Task: estimate the hybrid DFT (HSE06) result for PrScS3 [Pnma] (remark: 4f levels left out).
Answer: calculated E_g^dir 2.87 eV

Task: estimate the hybrid DFT (HSE06) result for orthorhombic Sr2ZnP2 [Cmc21, no. 36].
Answer: calculated E_g^dir 1.58 eV and bandgap calculated with spin–orbit coupling (SOC) 1.54 eV

Q: What does hybrid DFT (HSE06) give for tetragonal K4Re2OCl10 [I4/mmm, no. 139]?
A: The calculated E_g^dir is 2.67 eV.

Q: What does hybrid DFT (HSE06) give for LiBaNpTe3 [Cmcm]?
A: The calculated E_g^dir is 1.40 eV.

Task: estimate the DFT (r2SCAN) result for rhombohedral La3AsO3 [R-3, no. 148].
Answer: calculated E_g^dir 1.02 eV

Q: What does hybrid DFT (HSE06) give for tetragonal K2EuNb2O7 [I4/mmm, no. 139]?
A: The calculated E_g^dir is 0.30 eV.

Task: estimate the hybrid DFT (HSE06) result for monoclinic C9H18ClN [P21, no. 4].
Answer: calculated E_g^dir 6.73 eV and bandgap calculated with spin–orbit coupling (SOC) 6.71 eV

Task: estimate the hybrid DFT (HSE06) result for Cs2Cr2USe6 [C2/m].
Answer: calculated E_g^dir 1.93 eV

Task: estimate the hybrid DFT (HSE06) result for monoclinic Rb3VBr7 [Cm, no. 8].
Answer: calculated E_g^dir 1.53 eV

Q: What does hybrid DFT (HSE06) give for EuGeN2 [I-42d]?
A: The calculated E_g^dir is 2.41 eV.

Task: estimate the hybrid DFT (HSE06) result for monoclinic AgRhSe2 [C2/m, no. 12].
Answer: calculated E_g^dir 1.03 eV and bandgap calculated with spin–orbit coupling (SOC) 0.73 eV

Task: estimate the r²SCAN+rVV10 result for monoclinic Rb2SrMgBr6 [P21/c, no. 14].
Answer: calculated E_g^dir 5.05 eV

Task: estimate the hybrid DFT (HSE06) result for monoclinic K2CeInBr8 [P2/m, no. 10].
Answer: calculated E_g^dir 3.43 eV

Q: What does hybrid DFT (HSE06) give for trigonal RbErCdBr6 [P-31c, no. 163] (remark: 4f levels left out)?
A: The calculated E_g^dir is 4.69 eV.

Q: What does hybrid DFT (HSE06) give for NaLiReF6 [P-31c]?
A: The calculated E_g^dir is 5.94 eV.

Task: estimate the hybrid DFT (HSE06) result for orthorhombic Sr5Sn2As6 [Pbam, no. 55].
Answer: calculated E_g^dir 0.72 eV, bandgap calculated with spin–orbit coupling (SOC) 0.66 eV and calculated minimum direct band gap with spin-orbit coupling 0.66 eV